Simulation summary

monoclinic ZrO<sub>2</sub> (P2<sub>1</sub>/c), Ti–Ca complex (Ti<sub>Zr</sub>–Ca<sub>Zr</sub>), charge -1, spin 1/2, about C1 symmetry, nucleus: Ti with 6 O at 1.84 to 2.15 Å, part of the defect, 2.83 Å from the atom with the most spin | hybrid DFT (HSE06) (remark: transition-metal guests' couplings missed their lab check; this charge is never the stable one) | isotropic ⁴⁷Ti hyperfine coupling a 2.14 MHz | axial ⁴⁷Ti hyperfine coupling b (A∥ = a + 2b) -0.11 MHz